Computed values

With HSE06 hybrid DFT, we obtain for a Si dangling bond (backed by three Si, a centre of the Pb family) with added SH near the interface of interface between SiO₂ and Si(001) in model 3 (d_int = 0.9 Å (in Si, from interface #1)) (remark: one site in one model; the site was built around H, so may be tight; a lower structure may be missing; not checked against measurements) a passivation reaction energy (negative if exothermic) exchanging atoms with orthorhombic S8 and H2 molecules (Fermi level at mid-gap of Si) of -1.53 eV and a passivation reaction energy (negative if exothermic) from H2S, releasing 1/2 H2 (Fermi level at mid-gap of Si) of -1.10 eV.